| Compound | System | Theory | Remark | Molecular ΔE_ads (negative for binding) [eV] |
|---|---|---|---|---|
| a-HfO2 (6.7 OH/nm²) | tetrakis(dimethylamido)hafnium adsorbed on a full inhibitor layer of butyl(dimethylamino)dimethylsilane (bound by SiMe2(nBu)(NMe2) + H* → SiC6H15* + C2H7N; 2.5 per nm²), less one molecule per cell,, 1.19 nm² cell | rev-vdW-DF2//r²SCAN+rVV10 | not checked against measurements; includes a rearrangement of the surface; one patch of a glass that a learned potential made | -0.41 |